Simulation summary

formula; symmetry; system; functional; lattice thermal conductivity along the a axis within a single 100 nm grain [W/m-K]; lattice thermal conductivity κL of an individual 100 nm crystallite along the b axis [W/m-K]; intragrain lattice thermal conductivity along c for a grain size of 100 nm [W/m-K]
calcium titanium tin oxide (CaTi2SnO6); Amm2; T/K = 300; DFT-r2SCAN; 5.4; 4.0; 2.4
gold indium sulfide (AuInS2); P63/mmc; T/K = 600; DFT-r2SCAN; 1.8; 1.8; 4.2
MgCaSrAsP; Cmc21; T/K = 300; r2SCAN+rVV10; 3.2; 1.6; 2.1
nickel tungsten oxide (NiWO4); C2/m; T/K = 600; r2SCAN+U; 2.3; 2.1; 2.4
Ba3Fe2TeO9; P63mc; at 300 K; r2SCAN+U; 2.2; 2.2; 1.9
barium niobium fluoride (Ba3NbF10); Cmcm; T/K = 300; DFT-r2SCAN; 1.0; 0.91; 1.5
rubidium arsenide (RbAs); P212121; T/K = 300; r2SCAN+rVV10; 0.73; 0.36; 0.39
barium yttrium indium oxide (Ba2YInO5); Cmc21; T/K = 300; DFT-r2SCAN; 3.2; 1.4; 1.2